Calculations on GdTiO3 (space group Pnma) with Boltzmann equation in r2SCAN+U (remark: without scattering by spins) yield a ratio of the best direction's lattice thermal conductivity to the worst's at 300 K by the Boltzmann equation in r2SCAN+U of 1.08, a lattice thermal conductivity in its worst direction at 300 K by the Boltzmann equation in r2SCAN+U of 6.32 W/(m K) and a mean lattice thermal conductivity in r2SCAN+U at 300 K of 6.52 W/(m K).

Calculations on the (11-22) surface of NaGeN (space group P63mc) with r2SCAN (remark: may be polar) yield a surface energy of 0.88 J/m2.

With r2SCAN+rVV10, we obtain for Mg2SnO4 (space group Cmmm) a density of 4.79 g/cm³, an energy above competing phases of 126 meV/atom and a cohesive energy of 5.07 eV/atom. In the lab, Mg2SnO4 (Fd-3m) shows a density of 4.74 g/cm³.

With r2SCAN+rVV10, we obtain for RhTe3 (space group P21/c) a net magnetic moment of 0.00 μB/atom.

With r2SCAN with spin-orbit coupling, we obtain for HgSnAs2 (space group I-42d) an inversion energy by r2SCAN (negative if inverted) of -1.01 eV.

Calculations on a (001)-oriented orthorhombic ZnSb surface with r2SCAN yield an ionization energy of 4.67 eV.

Calculations on Er2Au2Sn (space group P42/mnm) with r2SCAN with the coupling to phonons yield a Sommerfeld coefficient γ in r2SCAN of 4.84 mJ/(mol K²).

With r2SCAN+U, we obtain for Ti2WO6 (space group P-31m) a net magnetic moment of 0.22 μB/atom.